Within harmonic transition-state theory on RPBE//rev-vdW-DF2, HCOOH* + F* -> HCOO* + HF* on Mo (111) is found to have a log10 of the forward rate constant in s⁻¹ (200 °C, per site at unit coverages) of 5.3, a log10 of the forward rate constant in s⁻¹ (300 °C, per site at unit coverages) of 6.5, a log10 of the forward rate constant in s⁻¹ (400 °C, per site at unit coverages) of 7.3 and a log10 of the backward rate constant in s⁻¹ (300 °C, per site at unit coverages) of 9.8. Within harmonic transition-state theory on rev-vdW-DF2, the elementary step SiHF3* + * → SiHF2* + F* on Ru(0001) (remark: this method missed its lab check on barriers; the path may rise further; it probably has a faster way to split; only an estimate, as no saddle converged) is found to have a log10 of the forward rate constant in s⁻¹ (200 °C) of 4.3, a log10 of the forward rate constant in s⁻¹ (300 °C) of 5.6, a log10 of the forward rate constant in s⁻¹ (400 °C) of 6.6, a log10 of the backward rate constant in s⁻¹ (300 °C, per site at unit coverages) of 0.2 and a log10 of the reaction probability per collision from the gas (300 °C) of -7.9.